Computed values

- tetragonal SnZn2Ru4Ge (P4/mmm), neutral Zn_{Ge} defect, 32-atom cell, μ_i = μ_i(pure element): BEEF-vdW (remark: doubtful: it includes the strain energy of another functional's geometry) E_f 1.02 eV
- hexagonal HgMnSe2 (P63/mmc), neutral V_{Mn} defect, 32-atom cell, μ_i = μ_i(pure element): mBEEF (remark: doubtful: it includes the strain energy of another functional's geometry) E_f 3.93 eV
- Ti2SiAsTe2, neutral Si vacancy in a sheet, 24-atom cell, from the pure elements: r2SCAN meta-GGA (remark: doubtful) E_f 0.46 eV
- rhombohedral AlGa6AsSb6 (R3m), neutral As_{i} defect, 42-atom cell, μ_i = μ_i(pure element): DFT (PBEsol) E_f 2.04 eV
- monoclinic Bi4Au2Rh (C2/m), neutral V_{Au} defect (next to 6 Bi and 2 Rh), 28-atom cell, μ_i = μ_i(pure element): optB88-vdW (remark: doubtful: it includes the strain energy of another functional's geometry) E_f -0.08 eV
- tetragonal Ag3Au12Cr (P4/mmm), neutral V_{Ag} defect (site 1 of 2), 32-atom cell, μ_i = μ_i(pure element): BEEF-vdW (remark: doubtful: it includes the strain energy of another functional's geometry) E_f 0.04 eV
- IrInO4 (I41md), neutral Ir vacancy, 24-atom cell, from the pure elements: SCAN (remark: doubtful: it includes the strain energy of another functional's geometry) E_f 6.28 eV
- rhombohedral RbBrCl2 (R-3m), neutral Br_{Cl} defect, 48-atom cell, μ_i = μ_i(pure element): r2SCAN+D3(BJ) (remark: doubtful: it includes the strain energy of another functional's geometry) E_f 0.16 eV
- orthorhombic IrWHf2O8 (Cmm2), neutral W_{Hf} defect (site 1 of 2), 24-atom cell, μ_i = μ_i(pure element): optPBE-vdW (remark: doubtful: it includes the strain energy of another functional's geometry) E_f 5.64 eV
- cubic AlFeRuTa (F-43m), neutral Al_{Fe} defect, 32-atom cell, μ_i = μ_i(pure element): DFT (PBEsol) (remark: doubtful) E_f 1.34 eV
- tetragonal Zn2PBr (I-42d), neutral V_{Br} defect, 32-atom cell, μ_i = μ_i(pure element): DFT-LDA (remark: doubtful: it includes the strain energy of another functional's geometry) E_f 4.03 eV
- RbAgZnS2 (Cmme), neutral S-on-Ag antisite, 40-atom cell, from the pure elements: r2SCAN+D4 E_f 1.03 eV
- tetragonal Sn3Rh4Sr2Sb (P-4m2), neutral V_{Sn} defect (4-fold site), 30-atom cell, μ_i = μ_i(pure element): DFT (PBEsol) E_f 2.04 eV
- MgCd5S2Te4 (P1), neutral Te vacancy (site 2 of 4), 24-atom cell, from the pure elements: DFT (PBEsol) E_f 2.02 eV
- cubic Al2CuIr (Fm-3m), neutral Cu_{Al} defect, 32-atom cell, μ_i = μ_i(pure element): optB88-vdW (remark: doubtful: it includes the strain energy of another functional's geometry) E_f 0.75 eV
- monoclinic InSc6YN8 (C2/m), neutral V_{N} defect (next to 5 Sc and 1 Y), 32-atom cell, μ_i = μ_i(pure element): HSE06 hybrid DFT (remark: doubtful: it includes the strain energy of another functional's geometry) E_f 3.86 eV
- monoclinic NbTaK2O6 (Cm), neutral V_{K} defect (site 1 of 2), 30-atom cell, μ_i = μ_i(pure element): HSE06 hybrid DFT (remark: doubtful: it includes the strain energy of another functional's geometry) E_f 5.29 eV
- monoclinic SnGe5Te6 (Pm), neutral V_{Ge} defect (site 3 of 3), 24-atom cell, μ_i = μ_i(pure element): HSE06 hybrid DFT (remark: doubtful: it includes the strain energy of another functional's geometry) E_f 0.62 eV
- CaYPd6 (P-6m2), neutral Ca interstitial, 24-atom cell, from the pure elements: HSE06 hybrid DFT (remark: doubtful: it includes the strain energy of another functional's geometry) E_f 3.34 eV
- tetragonal Ga3InP2Sb2 (P-4m2), neutral V_{P} defect, 32-atom cell, μ_i = μ_i(pure element): HSE06 hybrid DFT (remark: doubtful: it includes the strain energy of another functional's geometry) E_f 3.11 eV
- rhombohedral Zn5Mg2S7 (R3m), neutral V_{Mg} defect (site 2 of 2), 42-atom cell, μ_i = μ_i(pure element): PET-OMat-S (machine-learned potential) E_f 5.22 eV
- tetragonal Au2Pd5V (I4/mmm), neutral Vac_{V} defect, 32-atom cell, μ_i = μ_i(pure element): r2SCAN meta-GGA (remark: doubtful: a missing or small moment may come from starting with too little spin, or none) E_f 2.00 eV
- SnSi5C3Ge3 (Pmm2), neutral C vacancy (site 3 of 3), 48-atom cell, from the pure elements: DFT (PBEsol) E_f 0.46 eV
- trigonal CuNb2CS2 (P3m1), neutral Cu_{Nb} defect (3-fold site), 24-atom cell, μ_i = μ_i(pure element): r2SCAN+SOC E_f 3.52 eV